DFT results

h-BN (P6₃/mmc), Hᵢ-O_N, at the measured lattice, charge +1, spin 1/2, about Cs symmetry, nucleus: H with 1 B at 1.35 Å, part of the defect and with the most spin by PBEsol on HSE06 geometries => ¹H isotropic hyperfine coupling constant 630 MHz, ¹H dipolar hyperfine coupling T (A∥ = a_iso + 2T) 11.8 MHz, N↑ − N↓ in the atom's Voronoi cell 0.305 electrons
baddeleyite (ZrO₂), Hᵢ-Si_Zr, charge 0, spin 1/2, about C1 symmetry, nucleus: H with 1 O at 1.00 Å, part of the defect, 1.93 Å from the atom with the most spin by r²SCAN on HSE06 geometries (remark: this charge is never the stable one) => ¹H isotropic hyperfine coupling constant 3.87 MHz, ¹H dipolar hyperfine coupling T (A∥ = a_iso + 2T) 36.7 MHz, N↑ − N↓ in the atom's Voronoi cell 0.224 electrons